DFT results

## clean W(110) surface, reaction toluidine → C7H8N* + H* (by N-H scission; toluidine = p-toluidine), supercell area 1.13 nm², p_gas = 10 Pa
transition-state theory on optB88-vdW//r2SCAN+rVV10 results
remark: r2SCAN+rVV10 missed its lab check on sticking probabilities; assumes that the H is carried off; with estimated vibrations
log10 of the net rate per site in s⁻¹, ignoring competing reactions (150 °C): 3.5
log10 of the net rate per site in s⁻¹, ignoring competing reactions (250 °C): 4.3
log10 of the net rate per site in s⁻¹, ignoring competing reactions (350 °C): 4.3
log10 of the net rate per site in s⁻¹, ignoring competing reactions (450 °C): 4.3

## alpha-AlF3, C in an interstitial position (C_i)
r2SCAN with HSE06 band edges results
remark: a lower state may be missing; the guest may have taken a host atom's site; a further charge may be stable
highest stable charge: 4 e